Calculations on orthorhombic Ca<sub>2</sub>MgO<sub>3</sub> in Immm with r2SCAN yield an average volume per atom of 12.3 Å^3/atom.

With PBEsol, we obtain for rhombohedral BaNbP<sub>2</sub> in R-3m a stiffness matrix element C13 of 67.75 GPa, a stiffness matrix element C33 of 177.4 GPa, a stiffness matrix element C44 of 80.43 GPa, a Poisson's ratio (Hill) of 0.256, a speed of sound (longitudinal, polycrystalline) of 5.326 km s⁻¹ and a shear sound speed (polycrystalline) of 3.050 km s⁻¹.